compound & case & method & TS distance between the H and F atoms that become bonded [Å] & TS distance between the Re and O atoms that become bonded [Å] & transition-state interatomic distance of the O–H bond broken in the reaction [Å] & transition-state interatomic distance of the Re–F bond broken in the reaction [Å] & lower bound on the imaginary frequency of the transition state [cm⁻¹] \\
\hline
α-cristobalite SiO₂(101) with 4.9 single Si-OH groups per nm² & reaction O-H* + ReF6 → O-ReF5* + HF (first ligand exchange), in-plane supercell area 1.63 nm² & r2SCAN+rVV10 & 1.76 & 1.98 & 0.99 & 1.96 & 390 \\